Simulation summary

## DyNi4B [P6/mmm, hexagonal]
PBE results
K_0: 160 GPa

## NaGeSbO5 [C2/c]
r2SCAN results
K_0: 104 GPa

## Ca3Al2N4 [C2/c, monoclinic]
r2SCAN results
K_0: 121 GPa

## BaLa2O4 [Cmcm, orthorhombic]
r2SCAN results
K_0: 99 GPa

## TiNi4Zn3 [Im-3m, cubic]
PBE results
K_0: 150 GPa

## lithium indium oxide (LiInO2) [Fd-3m, cubic]
r2SCAN results
K_0: 108 GPa

## KNb4O5F [P4/mmm]
r2SCAN results
K_0: 161 GPa

## MgZrS2 [P6_3/mmc, hexagonal]
r2SCAN results
K_0: 108 GPa

## Cr6NiPt [Pm-3], no spin
r2SCAN results
K_0: 255 GPa

## Hg2CdTe3 [Cmc2_1, orthorhombic]
r2SCAN+rVV10 results
K_0: 43 GPa

## CaV2O5 [Pmmn, orthorhombic]
r2SCAN results
K_0: 80 GPa

## Nb9O18I10 [C2/m, monoclinic]
r2SCAN+rVV10 results
K_0: 21 GPa

## Li2PdO2 [Immm, orthorhombic]
r2SCAN results
K_0: 102 GPa

## PrFe2B6 [Cmmm, orthorhombic]
PBE results
K_0: 207 GPa

## VWN2 [R3m, rhombohedral]
r2SCAN results
K_0: 289 GPa

## CuAlS2 [P3m1]
r2SCAN results
K_0: 99 GPa
lab value: CuAlS2 (chalcopyrite, I-42d): bulk modulus 94 GPa

## Lu2CoGa8 [P4/mmm]
r2SCAN results
K_0: 90 GPa

## NaBeAsO4 [R-3m, rhombohedral]
r2SCAN+rVV10 results
K_0: 83 GPa

## Zr6Rh2Au [I4/mcm, tetragonal]
r2SCAN results
K_0: 135 GPa

## Hf3TaC4 [R-3m, rhombohedral]
r2SCAN results
K_0: 269 GPa

## LaPd2Ga [Cmcm, orthorhombic]
r2SCAN results
K_0: 93 GPa

## WNi2Ir [I-4m2, tetragonal]
PBE results
K_0: 281 GPa

## B2 CoGa [Pm-3m, cubic]
r2SCAN results
K_0: 186 GPa

## ScNi2Si2 [I4/mmm, tetragonal]
PBE results
K_0: 144 GPa